DFT results

r²SCAN predicts that nitrogen trapped by the aluminum vacancy in AlOs in Pm-3m (remark: not checked against measurements; the lone vacancy reconstructs, with one Os atom moved from its own site to a site of Al) has a log₁₀ cv for 50% N trapping at 100 °C (cv in vacancies per host atom) of -11.0, a log₁₀ cv for 50% N trapping at 400 °C (cv in vacancies per host atom) of -6.2 and a log₁₀ cv for 50% N trapping at 800 °C (cv in vacancies per host atom) of -4.0.